DFT results

DFT-PBEsol run on tetragonal Lu1 Ni2 Si2 in I4/mmm, tetragonal, ε = +2% along [100], all other strain components zero finished: lowest q = 0 optical phonon frequency ν_opt (minus sign if imaginary) = 132.2 1/cm
DFT-PBEsol run on orthorhombic ordered Mg0.25Zn0.75Se0.75Te0.25 in Amm2, orthorhombic, -3% equibiaxial strain in (001) finished: lowest q = 0 optical phonon frequency ν_opt (minus sign if imaginary) = 42.11 1/cm
SevenNet-l3i5 (machine-learned potential) run on orthorhombic ordered Mg0.75Hg0.25S in Cmmm, orthorhombic finished: lowest q = 0 optical phonon frequency ν_opt (minus sign if imaginary) = 56.82 1/cm
DFT (r2SCAN) run on monoclinic Mg1 Pb1 Se6 Sn4 in P2/m, monoclinic finished: lowest q = 0 optical phonon frequency ν_opt (minus sign if imaginary) = -42.12 1/cm